DD-PBE0 on HSE06 geometries run on zinc-blende GaAs (space group F-43m), Si on As's site next to Si on As's site, charge -1, spin 1/2, about C2v symmetry, nucleus: As with 4 Ga at 2.44 to 2.48 Å, 4.01 Å from the atom with the most spin, mean of 4 alike (remark: probably depends on the cell's size) finished: ⁷⁵As NQCC = -12.4 MHz, Voronoi atomic spin population ρ = 0.015 electrons